Computed values

Formula & Space group & Case & Theory & Remark & Density of states within about 0.2 eV of the Fermi level [states/eV per atom] \\
\hline
Ti-Zn-Ga compound Ti3Zn2Ga & P4/mmm, tetragonal & (110) facet, 4.0 Å thick & r2SCAN meta-GGA & - & 1.631 \\
Nb-W compound NbW2 & Cmmm, orthorhombic & (100) facet, 9.5 Å thick & HISS & - & 0.668 \\
Au-Ag-Sn compound Au6AgSn8 & R-3, rhombohedral & (11-20) facet, 8.1 Å thick & rev-vdW-DF2 & doubtful & 0.395 \\
Y5PtAu4 & P4/mmm & - & r2SCAN+SOC & - & 0.511 \\
Pd4AgSn & C2/m & (100) surface, 16.8 Å film & MS-PBEl & - & 0.473 \\
Ca-Ni-In compound CaNi2In2 & C2/m, monoclinic & (010) facet, 7.9 Å thick & HSE12s & - & 0.461 \\
ruthenium zinc silicide RuZn2Si & P6_3/mmc, hexagonal & - & r2SCAN+SOC & doubtful & 0.367 \\
Ta-Rh-Pt compound TaRh6Pt5 & Cmmm, orthorhombic & (010) facet, 17.4 Å thick & DFT-LDA & - & 1.278 \\